RPBE harmonic vibrations run on Rh(111) surface under +2% strain at 180 °C finished: C-O stretch of atop CO = 2023 cm⁻¹
RPBE harmonic vibrations run on Au3Pd overlayer on the Re(0001) substrate at 100 °C finished: C-O stretch of atop CO = 2060 cm⁻¹